DFT results

## GaN, As_N–Fe_Ga complex, charge -1, spin 2, about C1 symmetry, nucleus: Ga with 4 N at 1.91 to 1.96 Å, 3.15 Å from the atom with the most spin, mean of 2 alike
DD-PBE0 on HSE06 geometries results
remark: the isotropic part lacks core polarization
A_iso(⁶⁹Ga): 15.1 MHz
axial hyperfine coupling constant b of ⁶⁹Ga (with A∥ = a + 2b): 0.87 MHz